Calculated properties

crystal; space group; functional; plasma frequency [eV]; rms band velocity at the Fermi level [×10⁵ m/s]; product of electrical resistivity ρ and carrier mean free path λ [×10⁻¹⁶ Ω m²]; minimum plasma frequency [eV]; max. plasma freq. [eV]; figure of merit ρλ along the optimal transport axis [×10⁻¹⁶ Ω m²]
BaNiIn2; Cmcm; r2SCAN; 3.51; 4.82; 20.2; 3.03; 3.82; 17.6